orthorhombic Al₂BaGe₂ (No. 62), DFT-r2SCAN optimised structure, b_0 < a_0 < c_0 | HSE06 + Boltzmann transport with a constant mean free path (remark: the same calculation in r2SCAN missed its lab check; its Fermi surface is small, so slight doping could change this greatly; the mean Hall coefficient's sign depends on the scattering that is assumed; so anisotropic that a polycrystal's value can lie far from the mean) | low-field Hall coefficient R_0 for H ∥ a at T = 295 K: 291 ×10⁻¹⁰ m³/C | ordinary Hall coefficient for B ∥ b and ω_cτ ≪ 1 at 295 K (R_H < 0 for electrons): 67.5 ×10⁻¹⁰ m³/C | ordinary part of the weak-field Hall coefficient at 295 K for H//c (R_H < 0 if electron-like): -187 ×10⁻¹⁰ m³/C | directional mean of the ordinary Hall coefficient for ω_cτ ≪ 1 at 295 K (R_H < 0 for electrons): 57.0 ×10⁻¹⁰ m³/C
rutile SnO2 (P42/mnm), Cd on Sn's site | r²SCAN | cadmium Bader net charge at a total defect charge of 0: 1.55 e | cadmium Bader net charge at a total defect charge of -1: 1.48 e | cadmium Bader net charge at a total defect charge of -2: 1.38 e
SiH(NMe2)3 adsorbed on a free sheet of graphene, molecular adsorption, coverage 0.77 nm⁻² | r2SCAN+rVV10 | distortion energy of the surface on adsorption: 0.00 eV | adsorbate contribution to the deformation energy: 0.01 eV | adsorbate-surface interaction energy relative to the deformed fragments: -0.57 eV | nonlocal dispersion contribution to the adsorption energy: -0.41 eV
beta-Si3N4 (P63/m), C on N's site, on the N site with 3 Si neighbours at a mean 1.74 Å, net spin 1 μB at charge 0 and 0 μB at charge -1, in a metastable form at charge 0 | DD-r2SCAN | trap level E_t − E_v (0/−1): 2.62 eV | trap depth E_c − E_t (0/−1): 4.33 eV
the reaction Ru(PF3)5* → Ru(PF3)4* + PF3* on Ru(0001) | optB88-vdW//rev-vdW-DF2 (remark: the same calculation in rev-vdW-DF2 missed its lab check; the saddle is mainly another motion than the bond's breaking) | energy barrier for the surface reaction from the adsorbed initial state: 0.40 eV | transition-state energy referenced to the vapour-phase reactant: -0.34 eV
gas-phase dissociative electron attachment e⁻ + Ta(NtBu)F3 → TaF3 + NtBu⁻ | PBE0-D3(BJ)//ωB97X-D3(BJ) (remark: not checked against measurements) | E_th (thermochemical, 0 K): 5.67 eV
a Si dangling bond (backed by two Si and one O) near the interface of HfO2/SiO2 on Si(001) (model 2), 0.5 Å into the Si from interface 4, the lower (001) face of Si against SiO2, total charge 0, reaction: Si• + H2 → Si-H + H | HISS (remark: one path at one site in one model; the released atom ends up bonded, not free; the same calculation in HSE06 missed its lab check) | forward energy barrier: 1.06 eV | backward barrier: 1.40 eV | energy of the final state relative to the initial state: -0.34 eV
non-crystalline HfO₂ with 6.7 surface OH groups per square nanometer, reaction O-H* + Hf(OtBu)4 → O-Hf(OtBu)3* + tBuOH (Hf(OtBu)4 = tetrakis(tert-butoxo)hafnium) at a full inhibitor layer of (dimethylamino)trimethylsilane (bound by SiMe3(NMe2) + H* → SiC3H9* + C2H7N; 2.5 per nm²), less one molecule per cell,, 1.19 nm² surface unit cell, gas-phase pressure of 10 Pa | transition-state theory on HSE06-D3(BJ)//r2SCAN+rVV10 (remark: not checked against measurements; one patch of a glass that a learned potential made; with estimated vibrations) | log10 of the reverse rate constant in s⁻¹ at 250 °C: 12.0 | log10 of the reactive sticking coefficient at 250 °C: -12.7
the gas-phase dissociation SO2(OH) → SO(OH) + O | CCSD(T)//ωB97X-D3(BJ) (remark: not checked against measurements) | D_0: 3.75 eV
an extra Ru atom in amorphous SiOₓ with x = 1.5, charge -1, Fermi level at mid-gap, mean over cells' lowest sites | PBEsol on r2SCAN geometries (remark: not checked against measurements; the glass is a bond-switching model) | incorporation energy with respect to bulk Ru: 2.25 eV | solution energy relative to an isolated Ru atom: -5.52 eV
H interstitial in amorphous In-Ga-Zn-O (In:Ga:Zn = 4:1:1), structure 5, 174 atoms per cell, E_F = E_C, μ = ½E(H₂) | HSE (remark: a learned potential made the glass; not checked against measurements) | formation energy of the charge -1 defect at its most stable site, with only hydrides counted in the -1 state: 0.55 eV
zinc-blende InAs (F-43m), Mg on In's site, charge -1 | r2SCAN + T-matrix (remark: not checked against measurements; the defect's scattering is probably a little low; a weak resonance can come from the cell's size; the change in the bonds probably reaches beyond the atoms calculated; the host's gap nearly or wholly closes in this functional) | frequency of resonant phonon scattering: 2.4 THz
[In(C₇H₅O₂)(H₂O)₅]2+ (solvent: water), pentagonal bipyramidal, singlet, ligand bound by 2 carboxyl O; ligand, in any protonation state: benzoate | ωB97M-V/SMD//B3LYP-D4 with 12 explicit outer waters | total outer-water charge (IAO): 0.63 e
a 5-layer stack of WSe2 in AbA BcB CaC AbA BcB stacking, sites lettered from the bottom, anions in capitals | HSE06 on r2SCAN+rVV10 geometries (remark: not checked against measurements) | V_2 − V_1 (mean electrostatic potential at each layer's atoms, layers numbered from the bottom): -37.1 mV | V_3 − V_2 (mean electrostatic potential at each layer's atoms, layers numbered from the bottom): -45.8 mV | V_4 − V_3 (mean electrostatic potential at each layer's atoms, layers numbered from the bottom): -46.2 mV | V_5 − V_4 (mean electrostatic potential at each layer's atoms, layers numbered from the bottom): -52.2 mV
(101̄0)-plane 180° domain wall of wz-Zn₀.₇₅₀Ca₀.₂₅₀O, IDB*-type inversion domain wall (zigzag), one random occupation of a 216-site cell | r2SCAN on r2SCAN+rVV10 geometries (remark: not checked against measurements) | domain wall energy: 95 mJ/m² | average barrier to domain-wall displacement by one step with the wall constrained to stay planar: 163 mJ/m²
hydroxylated α-Al2O3(0001), with 15.3 bridging OH per nm², band of the Al-O stretch of OH bonded to two Al (mixed with the bend of OH bonded to two Al; 2 modes per cell) at the reacting site after the step O-H* + O-MoF5* → (O)2MoF4* + HF (earlier: MoF6 binds at O-H and loses F as HF), 1.4 nm² cell | GGA-PBEsol (remark: the product may have lower forms) | mean bond distance of the stretching bonds: 1.804 angstrom
Al(C₂H₅)Cl* → AlCl* + C₂H₅* on Al/Rh-terminated RhAl(110) | RPBE//rev-vdW-DF2 | energy barrier for the surface reaction from the adsorbed initial state: 0.70 eV
isolated slab with 8 metal-atom layers built from bulk P21/c Hf₀.₅Zr₀.₅O₂ in the (110) orientation, Hf and Zr on alternate atomic planes, top and bottom surfaces each with 1 O exchanged for 1 NH per 38 Å² cell | r2SCAN+rVV10 (remark: not checked against measurements; sensitive to the arrangement of H) | cation Bader charge averaged over cation layer 1 (layer 1 at the face with the higher vacuum level): 2.56 e | cation Bader charge averaged over cation layer 2 (layer 1 at the face with the higher vacuum level): 2.62 e | cation Bader charge averaged over cation layer 3 (layer 1 at the face with the higher vacuum level): 2.66 e | cation Bader charge averaged over cation layer 4 (layer 1 at the face with the higher vacuum level): 2.66 e | cation Bader charge averaged over cation layer 5 (layer 1 at the face with the higher vacuum level): 2.66 e | cation Bader charge averaged over cation layer 6 (layer 1 at the face with the higher vacuum level): 2.66 e
gaseous BMe(OMe), name: methoxo(methyl)boron | ωB97M-V//ωB97X-D3(BJ) | B 2p character of the vertically ionized orbital: 46 % | B 2s character of the vertically ionized orbital: 23 % | O 2p character of the vertically ionized orbital: 9 % | H 1s character of the vertically ionized orbital: 7 % | C 2p character of the vertically ionized orbital: 4 % | share of the vertical-ionization hole orbital not accounted for by the isolated atoms' occupied shells: 9 %
gaseous AlH2(NHtBu), name: (tert-butylamido)dihydridoaluminium | r2SCAN-D4//ωB97X-D3(BJ) (remark: this method's mean absolute error is over its lab check's limit) | ionization energy without geometry relaxation: 8.68 eV
Zr at the Σ17 (530)[001] symmetric tilt grain boundary in bcc Mo, substituting on the most open Mo site, one solute atom per 0.87 nm² | r²SCAN (remark: this method missed its lab check) | impurity segregation energy with respect to the substitutional position in bulk Mo (negative = attractive): -0.72 eV
the gas-phase silylation HfI4 + SiH4 → Hf(SiH3)I3 + HI | PBE0-D3(BJ)//ωB97X-D3(BJ) (remark: not checked against measurements; the saddle lies below the separated products) | ΔH‡(298 K) relative to separated reactants on the singlet surface: 177.0 kJ/mol
the aqueous cleavage of the Y-O bond of YCl2(H2O)-OY(OH)2(H2O) (a cluster model of Y2O3) by HF with H3O⁺, 3 further explicit waters, etchant at 1 mol/L, its parts already together, a path on which the metal first binds the new group | r2SCAN-D4/SMD//B3LYP-D4 (remark: this method missed its lab check; includes the metal's uptake of water; the metal may hold too few waters; forms with a further bridge, which can be much lower, were left out) | free energy of the pre-reaction complex with respect to the isolated reactants at 25 °C: -183.8 kJ/mol | ΔG of TS1 for Y-F bond formation at 25 °C with respect to the separate reactants: -166.4 kJ/mol | free energy at 25 °C of the intermediate with the bond unbroken and a new non-aqua ligand on the metal centre, relative to the isolated reactants: -208.5 kJ/mol | ΔG of TS2 vs. separated reactants (Y–O cleavage, 25 °C): -157.9 kJ/mol | free energy of the product complex with respect to the isolated reactants at 25 °C: -169.6 kJ/mol
gas-phase dissociative ionization e⁻ + InMe2(NCO) → InMe(NCO)⁺ + CH3 + 2 e⁻ | B2GP-PLYP-D3(BJ)//ωB97X-D3(BJ) (remark: not checked against measurements) | E_th (thermochemical, 0 K): 9.56 eV